First-principles data

- HfTiSiGe (space group Pmm2): DFT-PBEsol mean atomic volume 16.5 Å^3/atom
- W3Ge2Si4 (space group Cm), +0.75% biaxial strain in the (100) plane: DFT-r2SCAN mean atomic volume 14.1 Å^3/atom